{"formula": "anatase-type ZrO2", "sg": "I41/amd", "case": "(110) surface, 5.7 Å film", "xc": "LDA", "calculated band gap [eV]": 3.78, "measured": "bulk ZrO2 (phase not stated): band gap 5.8 eV"}
{"formula": "TlCoBiCl6", "sg": "P312", "case": "(11-20) surface, 10.0 Å film", "xc": "HISS", "calculated band gap [eV]": 4.56}
{"formula": "Al₃CuRu₂", "sg": "P4/nmm, No. 129", "case": "(100) facet, 8.5 Å thick", "xc": "HSE06", "calculated band gap [eV]": 0.00}
{"formula": "LaNa₃As₂", "sg": "C2/m, No. 12", "xc": "M06-SX", "calculated band gap [eV]": 1.64}
{"formula": "Ag4Al3GaSe8", "sg": "P1", "xc": "MS-B86bl", "calculated band gap [eV]": 1.45}
{"formula": "NiLuLiGe", "sg": "F-43m, No. 216", "xc": "LDA", "calculated band gap [eV]": 0.58}
{"formula": "KNa4I5", "sg": "Immm", "xc": "HSE06", "calculated band gap [eV]": 4.58}
{"formula": "Pd₂Ca₃", "sg": "P4/mbm, No. 127", "case": "(101) facet, 14.5 Å thick", "xc": "HISS", "calculated band gap [eV]": 0.00}
{"formula": "Al₂In₃N₂P₃", "sg": "Imm2, No. 44", "xc": "r²SCAN", "calculated band gap [eV]": 0.63}
{"formula": "AgCu₃Ac₄O₄SeS₃", "sg": "Cm, No. 8", "xc": "r²SCAN", "calculated band gap [eV]": 1.74}
{"formula": "Ni₆Pd", "sg": "R-3m, No. 166", "case": "(11-20) facet, 6.3 Å thick", "xc": "PBEsol", "calculated band gap [eV]": 0.00}
{"formula": "beta-V₂Zn₂O₇", "sg": "C2/m, No. 12", "xc": "HSE06", "calculated band gap [eV]": 3.44}